Q: What does DFT-r2SCAN give for orthorhombic Co4Ir2MoTi (Amm2)?
A: The formation energy is -0.2 eV/atom.